According to transition-state theory on r²SCAN+rVV10, an isolated Cu adatom on Cu(111) biaxially stretched by 3% (remark: not checked against measurements; only a scale, as the barrier is under 3 kT) has a jump rate per path along the easiest diffusion direction at 25 °C of 1.7e+11 s⁻¹, a jump rate per path along the easiest diffusion direction at 100 °C of 2.8e+11 s⁻¹, a jump rate per path along the easiest diffusion direction at 250 °C of 4.9e+11 s⁻¹ and a jump rate per path along the easiest diffusion direction at 400 °C of 6.8e+11 s⁻¹.